DFT results

Crystal  Case  Method  Remark  Result
amorphous In-Ga-Zn oxide (In:Ga:Zn = 1:3:2)  Zn atom (neighbours O at 1.91, 1.93, 1.93 and 2.04 Å; nearest metal Zn at 2.90 Å; 3.13 Å from the defect) at interstitial H (charge 0; as H on metal; nearest metals Zn at 1.8 Å, Ga at 1.9 Å, Ga at 2.8 Å, Ga at 2.8 Å and Zn at 3.1 Å)  HSE06 on r2SCAN geometries  a learned potential made the glass; this form is never the stable one in HSE06  net s spin on the atom (in its PAW sphere) -0.003 electrons; net p spin on the atom (in its PAW sphere) -0.003 electrons; net d spin on the atom (in its PAW sphere) 0.011 electrons
β-Si3N4  Si-on-N antisite, charge +2, spin 1/2, on the N site with 3 Si at a mean 1.73 Å, about C1 symmetry, nucleus: Si with 3 N at 1.70 to 1.72 Å and 1 Si at 2.22 Å, 2.22 Å from the atom with the most spin  DD-PBE0 on HSE06 geometries  the isotropic part lacks core polarization  isotropic ²⁹Si hyperfine coupling a -19.9 MHz; axial ²⁹Si hyperfine coupling b (A∥ = a + 2b) -5.19 MHz
process e⁻ + COBr2 → COBr⁻ + Br (DEA, gas phase, product anion as loosely associated fragments)  -  r2SCAN-D4//ωB97X-D3(BJ)  not checked against measurements  thermochemical threshold energy at 0 K -0.66 eV
amorphous SiO2 with 4.1 OH/nm²  reaction O-H* + Ru(tmm)(CO)3 → O-Ru(CO)3(tmm·H)* (Ru(tmm)(CO)3 = tricarbonyl(trimethylenemethane)ruthenium) at a full inhibitor layer of tris(dimethylamino)(methyl)silane (bound by SiMe(NMe2)3 + H* → SiC5H15N2* + C2H7N; 1.4 per nm²), less one molecule per cell,, at a gas pressure of 10 Pa, in a 1.45 nm² simulation cell  transition-state theory on ωB97M-V//r2SCAN+rVV10  not checked against measurements; one patch of a glass that a learned potential made; the product can fall back, so it assumes a further step that takes 1 s; the slab has a lower form; with estimated vibrations  log10 of the net rate per site in s⁻¹, ignoring competing reactions (150 °C) -4.7; log10 of the net rate per site in s⁻¹, ignoring competing reactions (250 °C) -4.1; log10 of the net rate per site in s⁻¹, ignoring competing reactions (350 °C) -4.3